AgPtF4 (C2/m) by DFT-LDA → volume 14 Å³/atom
NiTi4InSe8 (F-43m) by r2SCAN meta-GGA (remark: doubtful) → density of states within about 0.4 eV of the Fermi level 0.529 states/eV per atom, spin polarisation near the Fermi level 83.51 %, largest spin moment on one atom 0.769 μB
ZrPbO3 (Amm2), -0.75% strain applied along the [001] axis by AK13 → electron effective mass 0.45 m_e
AlAsSe (P21/m) by r2SCAN+D3(BJ) → bulk modulus 21 GPa
Al2CoFe5 (Pbam), constrained to the Fe5CoGa2 lattice by LAK → density of states within about 0.4 eV of the Fermi level 0.438 states/eV per atom, spin polarisation near the Fermi level -28.75 %, largest spin moment on one atom 2.810 μB
CSe2 (Pna21) by LAK (remark: doubtful: it includes the strain energy of another functional's geometry) → energy relative to the Pnma structure 3.97 meV/atom
NaLaRuH6 (F-43m) by SevenNet-0 (machine-learned potential) (remark: without LO-TO splitting) → highest zone-center phonon 1758 cm-1
Ag2ScSbS4 (P2/m) by DFT-LDA → calculated band gap 0.2 eV
alpha-GaAgO2 (R-3m), (0001) in-plane biaxial strain of +2.25% by WC → electron effective mass 0.31 m_e
AlAgSe2 (Amm2) by SOGGA → reflectance at 589 nm 26.52 %, refractive index at 589 nm 3.054, extinction coefficient at 589 nm 0.436, refractive index at 193 nm 1.859, extinction coefficient at 193 nm 2.050 [measured: AlAgSe2 (chalcopyrite, I-42d): refractive index 2.47]
Co6RhIr3 (P3m1) by HSE06 hybrid DFT (remark: doubtful: the cell isn't fully relaxed) → calculated band gap 0.0 eV
In6YLu (P4/mmm) by DFT (PBEsol) → formation energy -0.4 eV/atom
Fe5BGe2 (I4/mcm) by r2SCAN meta-GGA → density 7.960 g/cm³, mean distance to the nearest neighbour 2.255 Å, lattice constant a 8.990 Å, lattice constant c 4.494 Å, mean distance from the Ge site to its 10 nearest neighbours 2.524 Å
NpN2 (Fm-3m) by rMS-RPBEl → density of states within about 0.2 eV of the Fermi level 1.215 states/eV per atom, mean Fermi velocity 1.111 10⁵ m/s, spin polarisation near the Fermi level 99.55 %, largest spin moment on one atom 1.303 μB
SnMnSb2O8 (Cmmm) by DFT (PBEsol) (remark: not the ground state) → volume 12 Å³/atom
SnGe4S3Te2 (R3m), (0001) in-plane biaxial strain of +2.4%, no out-of-plane cell relaxation by DFT (PBEsol) → hole mass (harmonic mean over directions) 0.184 m_e, energy relative to the unstrained cell 10.06 meV/atom, mean in-plane stress, positive in tension 2.940 GPa